Computed values

r2SCAN run on Al3NbO14Si2Sr3 (P321), temp. 600 K finished: ω at 50% κph accumulation = 69 cm-1, ω at 90% κph accumulation = 444 cm-1
r2SCAN+rVV10 run on δ-GeS2 (I4_1/acd), temp. 300 K finished: ω at 50% κph accumulation = 33 cm-1, ω at 90% κph accumulation = 84 cm-1
r2SCAN+rVV10 run on AsKS5Sn (Pbam), temp. 300 K finished: ω at 50% κph accumulation = 29 cm-1, ω at 90% κph accumulation = 223 cm-1
r2SCAN+U+rVV10 run on K2Co(CO3)2·4H2O (P2_1/c), temp. 300 K finished: ω at 50% κph accumulation = 43 cm-1, ω at 90% κph accumulation = 154 cm-1
r2SCAN+U+rVV10 run on Br6CoZr (C2/c), temp. 300 K finished: ω at 50% κph accumulation = 29 cm-1, ω at 90% κph accumulation = 59 cm-1
r2SCAN+rVV10 run on CuSc5Te8 (F-43m), temp. 300 K finished: ω at 50% κph accumulation = 27 cm-1, ω at 90% κph accumulation = 65 cm-1
r2SCAN+U run on Cs3F9Fe2 (P6_3/mmc), temp. 300 K finished: ω at 50% κph accumulation = 36 cm-1, ω at 90% κph accumulation = 242 cm-1
r2SCAN run on C49 Si2Zr, temp. 300 K finished: ω at 50% κph accumulation = 123 cm-1, ω at 90% κph accumulation = 241 cm-1
r2SCAN+rVV10 run on KMnSb (P4/nmm), temp. 300 K finished: ω at 50% κph accumulation = 41 cm-1, ω at 90% κph accumulation = 109 cm-1
r2SCAN+U run on ZnNiScO4 (C2/c), at 600 K finished: ω at 50% κph accumulation = 67 cm-1, ω at 90% κph accumulation = 200 cm-1
r2SCAN run on InS4ScZn (Imma), temp. 600 K finished: ω at 50% κph accumulation = 37 cm-1, ω at 90% κph accumulation = 125 cm-1
r2SCAN+rVV10 run on Br2CuO2Sr2 (I4/mmm), temp. 600 K finished: ω at 50% κph accumulation = 67 cm-1, ω at 90% κph accumulation = 229 cm-1